Computed values

MACE-MPA-0 (machine-learned potential) gives LaY3Ag2 (space group P4/mmm) an enthalpy of formation of -0.21 eV/atom.